DFT results

HgZnCdSe3 (space group Cc), -1% uniaxial strain along [010]
functional: DFT-HSE06
lattice constant a: 7.373 Å
lattice constant b: 12.63 Å
lattice constant c: 7.363 Å
density: 6.324 g/cm³
mean distance to the nearest neighbour: 2.533 Å
shortest distance from Zn to its first shell of neighbours: 2.467 Å